| formula | space group | system | functional | remark | vacuum work function [eV] | experimental value |
|---|---|---|---|---|---|---|
| Cu2Al3(001) surface | Immm | 13.9 Å slab | DFT (LDA) | - | 4.20 | - |
| Cr2In(100) surface | I4/mmm | 9.0 Å slab | DFT-PBEsol | - | 4.12 | - |
| NiClI | R3m | free-standing 2D crystal, 3-layer-thick film | DFT (LDA) | doubtful | 4.83 | - |
| NbTe2 | - | Ta substituting for Nb in a sheet, 1 in 12 | DFT-PBE | - | 5.00 | - |
| Ni | Fm-3m | (001) surface, 6.9 Å film | DFT-PBEsol | - | 5.04 | work function = 5.22 eV ((001) face) |
| HfTiSi2(010) surface | Pmc2_1 | 5.1 Å slab | DFT-PBE | - | 4.12 | - |
| CoB | - | slab model of the (010) surface, t ≈ 11 Å, outermost B atoms replaced with P | DFT-PBEsol | - | 5.08 | - |
| CoSe(11-20) surface | P6_3/mmc | 7.1 Å slab | DFT-PBEsol | - | 4.53 | - |
| Mo(111) surface | - | 8.1 Å slab | BLYP | - | 3.28 | work function = 4.3 eV (single crystal, (111) face, thermionic emission) |
| IrRh5 | - | slab model of the (100) surface, film thickness ~13 Å, {111}-oriented with respect to the parent cubic axes | DFT-PBEsol | - | 5.36 | - |
| ZrB2 | - | (11-20) film, about 9 Å thick, with Hf for the outermost Zr | DFT-PBE | - | 4.26 | - |
| GeCrTe3 | - | free-standing 2D crystal | DFT (LDA) | - | 4.95 | - |
| orthorhombic AgF2 | - | free-standing 2D crystal, 1L nanosheet | r2SCAN+rVV10 | - | 7.41 | - |
| Nb2STe3 | - | free-standing 2D crystal | optB86b-vdW | doubtful | 5.12 | - |
| Si6C3SnGe2(010) surface | Cm | 16.2 Å slab | DFT-PBE | - | 4.74 | - |
| Si2CGe(100) surface | P-4m2 | 8.7 Å slab | PBE+D3(BJ) | - | 4.38 | - |
| CoNi2Si6 | Immm | (001) surface, 17.0 Å film | DFT-PBE | - | 4.76 | - |
| In | - | slab model of the (001) surface, t ≈ 13 Å, outermost In atoms replaced with Ti | DFT-PBE | - | 3.54 | - |
| LiSn2As2 | - | slab model of the (11-20) surface, t ≈ 8 Å, outermost Sn atoms replaced with Ga | DFT-PBE | - | 4.43 | - |
| NiAs-type CrSb(11-20) surface | - | 8.0 Å slab | DFT (LDA) | - | 4.75 | - |
| Hf2ZrC3 | Immm | (001) surface, 19.6 Å film | DFT-PBE | - | 3.55 | - |
| NbMo | Cmmm | (010) surface, 4.5 Å film | DFT-PBEsol | - | 4.61 | - |
| LaYGeI2 | R3m | free-standing 2D crystal, 2-layer-thick film | DFT-PBEsol | doubtful | 4.87 | - |
| BaIr2P2(101) surface | I4/mmm | 11.3 Å slab | rSCAN | - | 4.15 | - |